Simulation summary

We ran PBEsol on vacancy-compensated Be-doped Pca2₁ Hf<sub>0.5</sub>Zr<sub>0.5</sub>O<sub>2</sub>, Be on 3.12% of cation sites and vacancies on 1.56% of O sites ((001) film, -2% biaxial strain, Zr<sub>16</sub>Hf<sub>15</sub>BeO<sub>63</sub> SQS cell, homogeneous polarization switching via the tetragonal phase) (remark: not checked against measurements) and found that its switching barrier is 39.1 meV per formula unit, its energy of the reversed state relative to the start, with the dopants left in place is 15.9 meV per formula unit and its spontaneous polarization (half the charge switched along c) is 51.1 μC/cm².
We ran PBE0-D3(BJ)//ωB97X-D3(BJ) on gaseous Rh(SiHCl2)Cl2 (remark: a ground state's spin is unsure) and found that its energy of the triplet relative to the singlet is -8.8 kJ/mol.
When a surface Mo atom (bonded to 10 Mo, and to C of the adsorbate; 0.1 Å above the adsorbate-free surface's top heavy atom) beside intact adsorbed CF3 on pristine Mo(110) (adsorbed at an areal density of 0.89/nm²) is calculated with r2SCAN ΔSCF on r2SCAN+rVV10 geometries (remark: its lab check passed, but had no case like this), the core-level Mo 3d5/2 binding energy (from the Fermi level, calibrated to one measured line) is 227.64 eV, the core-level Mo 3d5/2 binding-energy shift (relative to the substrate's own line) is -0.25 eV, the initial-state part of the Mo 3d5/2 shift (relative to the substrate's own line) is -0.19 eV and the final-state (screening) part of the Mo 3d5/2 shift (relative to the substrate's own line) is -0.06 eV.
When the gas-phase dissociation MoCl(NCMe)2⁻ → Mo(NCMe)2⁻ + Cl (NCMe: acetonitrile) is calculated with ωB97M-V//ωB97X-D3(BJ) (remark: not checked against measurements; the ion may have a lower form), the dissociation energy at 0 K is 4.83 eV.
We ran ωB97M-V/SMD//B3LYP-D4 on transition state 1 of the GeH<sub>2</sub>(OH)-SiH<sub>3</sub> + NH<sub>2</sub>O⁻ reaction in water (Ge–Si scission, cluster model of SiGe) (3 further explicit waters, etchant at 1 mol/L, associative path; at this point: Ge-O forms and H transfer) and found that its Ge-Si Wiberg bond order (bond to the leaving group) is 0.98, its intrinsic atomic orbital charge on the central Ge is 0.64 e, its intrinsic atomic orbital charge on the leaving Si is 0.43 e and its Ge-O Wiberg bond order (forming bond) is 0.18.
We ran optB86b-vdW on a bilayer of ZrSSe (Se-Zr-S from the bottom) on ZrSSe (S-Zr-Se from the bottom) in AbC BcA stacking (atomic planes listed from the bottom, A/B/C for anions and a/b/c for cations) (remark: not checked against measurements) and found that its interlayer shear mode of rigid layers is 11.2 cm-1 and its interlayer breathing mode of rigid layers is 34.0 cm-1.
When the reaction H(g) + CH3* → CH4(g) (abstraction by a radical) at a surface Si atom at a step's edge on stepped 4H-SiC(000-1) surface with bilayer steps, H-terminated except at the reaction site (with an H-terminated Si neighbour, 2.62 nm² supercell) is calculated with ωB97M-V//r2SCAN+rVV10 (remark: not checked against measurements), the adsorption energy before reaction (negative if bound) is 0.02 eV, the reaction energy (from the separated reactants to the adsorbed products, before desorption) is -1.05 eV and the desorption energy of the gaseous product is 0.15 eV.
We ran HSE06 on an interstitial platinum atom in cubic Al<sub>4</sub>Sb<sub>3</sub>As in #215 (chemically ordered alloy) (remark: a lower state may be missing; a charge may not be stable; this method missed its lab check) and found that its highest stable charge is 1 e and its lowest stable charge is 0.00 e.
When a technetium atom occupying a titanium lattice site in rutile (TiO<sub>2</sub>) (charge +1, spin 1, about C2 symmetry, nucleus: O with 2 Ti at 1.95 to 1.96 Å and 1 Tc at 1.99 Å, 1.99 Å from the atom with the most spin, mean of 2 alike) is calculated with HSE06, the isotropic ¹⁷O hyperfine coupling a is -1.37 MHz, the axial ¹⁷O hyperfine coupling b (A∥ = a + 2b) is 3.79 MHz, the net spin on the atom (in its Voronoi cell) is 0.089 electrons, the net s spin on the atom (in its PAW sphere) is 0.001 electrons and the net p spin on the atom (in its PAW sphere) is 0.053 electrons.
When the reaction SiHCl* → SiCl* + H* on Rh(100) is calculated with optB88-vdW//rev-vdW-DF2 (remark: not checked against measurements), the reaction energy (each species adsorbed separately) is -1.17 eV.
We ran DD-r2SCAN on an interstitial carbon atom in gallium arsenide (GaAs) (ground-state structure at each charge state q) and found that its lowest principal value of the elastic dipole (positive if it expands the crystal) (charge +1, Fermi level at the valence band top) is -2.3 eV, its middle principal value of the elastic dipole (positive if it expands the crystal) (charge +1, Fermi level at the valence band top) is 7.7 eV and its highest principal value of the elastic dipole (positive if it expands the crystal) (charge +1, Fermi level at the valence band top) is 15.7 eV.
We ran HSE06 on r2SCAN geometries on an O atom (bonded to 4 In; 2.99 Å from the defect) at interstitial H (charge -1; as a hydroxyl; nearest metals In at 2.6 Å, In at 2.6 Å, In at 2.8 Å, In at 2.9 Å and Zn at 2.9 Å) in In-Ga-Zn oxide (amorphous, 10:1:1 metal atomic ratio) (remark: such values missed their lab check; a learned potential made the glass; metals trap two of the electrons, and in HSE06 such forms are almost never as stable as charge +1; includes a lasting rearrangement of the glass) and found that its quadrupole coupling C_Q of ¹⁷O is 1.84 MHz.
When a pair made of a tungsten atom occupying a hafnium lattice site and a scandium atom occupying a hafnium lattice site in monoclinic HfO<sub>2</sub> in #14 (charge 0, spin 1/2, about C1 symmetry, nucleus: O with 1 W at 1.90 Å, 1 Hf at 2.10 Å and 1 Sc at 2.26 Å, 1.9 Å from the atom with the most spin) is calculated with PBEsol on HSE06 geometries, the isotropic ¹⁷O hyperfine coupling a is 1.69 MHz, the axial ¹⁷O hyperfine coupling b (A∥ = a + 2b) is -5.90 MHz, the quadrupole coupling eQVzz/h of ¹⁷O is -2.25 MHz and the net spin on the atom (in its Voronoi cell) is 0.040 electrons.
We ran HSE06 on a rhenium atom occupying a zirconium lattice site in hafnium zirconium oxide (HfZrO<sub>4</sub>) in #2 (chemically ordered alloy) and found that its distance from the Re atom to its nearest neighbour, O (charge 0) is 1.96 Å, its displacement of the Re atom from the lattice site (charge 0) is 0.24 Å, its distance from the Re atom to its nearest neighbour, O (charge -1) is 2.00 Å, its displacement of the Re atom from the lattice site (charge -1) is 0.36 Å, its distance from the Re atom to its nearest neighbour, O (charge -2) is 2.01 Å and its displacement of the Re atom from the lattice site (charge -2) is 0.42 Å.
We ran rev-vdW-DF2 on an ordered monolayer of the carboxylic acid C7HF5O2 (R-COOH → RCOO* + ½ H2, R = pentafluorophenyl) on pristine Cu(100) (coverage 3.94 molecules nm⁻², 2 per surface cell) (remark: this kind of calculation missed its lab check; such tilts were far too large) and found that its mean tilt of the tails from the surface normal is 11 degrees.
We ran HSE06 on r2SCAN geometries on a Zn atom (neighbours O at 1.94, 2.01 and 2.03 Å; H at 1.77 Å; nearest metal Zn at 3.10 Å; 1.77 Å from the defect) at an O vacancy holding one H (charge 0; as H on metal; the missing O was bonded to 1 Ga and 3 Zn; nearest metals Zn at 1.7 Å, Zn at 1.9 Å, Ga at 2.1 Å, Zn at 2.2 Å and In at 3.4 Å) in a-InGaZnO<sub>4</sub> (remark: not checked against measurements; a learned potential made the glass; it may ionize in a larger cell; the isotropic part lacks core polarization; this form is never the stable one in HSE06) and found that its isotropic ⁶⁷Zn hyperfine coupling is 24.3 MHz, its principal ⁶⁷Zn hyperfine value (smallest in size) is 21.2 MHz, its principal ⁶⁷Zn hyperfine value (middle in size) is 22.2 MHz and its principal ⁶⁷Zn hyperfine value (largest in size) is 29.5 MHz.
We ran HISS on an Al vacancy near the interface of Al<sub>0.25</sub>Ga<sub>0.75</sub>N strained in-plane to the GaN(0001) lattice (1.6 Å into Al<sub>0.25</sub>Ga<sub>0.75</sub>N from interface 1, Ga-face (0001) GaN against Al<sub>0.25</sub>Ga<sub>0.75</sub>N, site bonded to 4 N) (remark: one site in one model; the defect moves or rebonds away from this site; the same calculation in HSE06 missed its lab check) and found that its transition level above valence band of GaN (+4/+3) is 0.47 eV and its transition level above valence band of GaN (+3/0) is 1.15 eV.
When the homogeneous gas-phase protolytic reaction between B(CH<sub>3</sub>)<sub>2</sub>(OH) and H<sub>2</sub>O producing B(CH<sub>3</sub>)(OH)<sub>2</sub> and CH<sub>4</sub> is calculated with transition-state theory with Eckart tunneling on ωB97M-V//ωB97X-D3(BJ) (remark: this method missed its lab check on rates), the log10 of the reaction probability per collision (100 °C, high-pressure limit) is -21.5, the log10 of the reaction probability per collision (200 °C, high-pressure limit) is -18.1, the log10 of the reaction probability per collision (300 °C, high-pressure limit) is -15.7 and the log10 of the reaction probability per collision (400 °C, high-pressure limit) is -14.0.
When a pair made of a zinc atom occupying a gallium lattice site and a nitrogen atom occupying a phosphorus lattice site in gallium phosphide (GaP) (charge -1, C3v symmetry, local vibrational mode: the highest of 2, 2-fold degenerate) is calculated with PBEsol at r2SCAN's lattice, the harmonic wavenumber (64-site cell, one k-point) is 508 cm-1.
When the gas-phase protolysis Cu(dmap)2 + HN(CH3)2 → Cu(N(CH3)2)(dmap) + Hdmap (Hdmap: 1-dimethylamino-2-propanol, dmap: 1-dimethylamino-2-propoxide) is calculated with ωB97X-D3(BJ), the Cu-O distance (reacting bond in the first reactant) is 1.88 Å, the Cu-O Mayer bond order (reacting bond in the first reactant) is 1.17, the Hirshfeld charge on the Cu in the first reactant is 0.57 e, the H-N distance (reacting bond in the second reactant) is 1.01 Å and the H-N Mayer bond order (reacting bond in the second reactant) is 0.98.
We ran HSE06 on r2SCAN+rVV10 geometries on (Al, H)-codoped Hf<sub>0.5</sub>Zr<sub>0.5</sub>O<sub>2</sub> in the antipolar Pbca structure (6.25% cation and 3.12% anion substitution, respectively) (fully relaxed Hf<sub>15</sub>Zr<sub>15</sub>Al<sub>2</sub>O<sub>62</sub>H<sub>2</sub> supercell, one special quasi-random structure) (remark: not checked against measurements) and found that its highest filled level relative to the polar Pca21 phase's (aligned at the anions) is -0.10 eV and its lowest empty level relative to the polar Pca21 phase's (aligned at the anions) is -0.25 eV.
When SiH<sub>2</sub>I<sub>2</sub> adsorbed on Cl-terminated Si(111), with one Cl on each top Si atom (undissociated, 0.87 molecules/nm²) is calculated with RPBE-D3//r2SCAN+rVV10 (remark: not checked against measurements), the adsorption energy (negative if bound) is -0.31 eV.
When H abstraction from H<sub>2</sub>O* to give OH* and H* on Ru(10-15) bearing 1.8 PhEt per nm² (1.69 nm² cell, PhEt: ethylbenzene) is calculated with optB88-vdW//rev-vdW-DF2 (remark: the same calculation in rev-vdW-DF2 missed its lab check on clean surfaces' barriers; any barrier to entering the layer is left out), the energy of the transition state relative to the gas-phase reactant is 0.05 eV.
When the thermal Ir ALD process (precursor: 1-ethylcyclopentadienyl-1,3-cyclohexadieneiridium(I), reactant: H<sub>2</sub>O, substrate: Ir(100)) (doses: 10 Pa for 2 s then 100 Pa for 10 s, with 5 s purges, chd: 1,3-cyclohexadiene) is calculated with a mean-field microkinetic model on r2SCAN+rVV10//rev-vdW-DF2 (worse than guessing on published processes) (remark: this model missed its lab check; the model has no sink for the precursor's carbon, so any that stays limits growth; no growth of Ir; that may be false, as this functional puts deposition too far uphill), the net Ir growth per cycle (100 °C) is 0.00 atoms/nm².